Computed values

Q: What does DFT (r2SCAN) give for a film, in (100) orientation, of barium palladium antimonide (BaPd2Sb2) (≈7 Å thick, Pd → Ni substitution at the outermost Pd sites)?
A: The work function φ is 3.63 eV.